Cu4PdSb (F-43m), +3.38% shear deformation between [001] and [110] by optB86b-vdW -> density of electronic states g(E) within roughly 0.2 eV on either side of the Fermi level 0.407 states/eV per atom, strain energy 1.967 meV/atom, shearing stress (τ) 1.379 GPa
NiCoW2 (Pmm2) by HSE -> speed of sound (shear waves, polycrystal) 2.398 km/s, θD from the mean sound velocity 343.8 K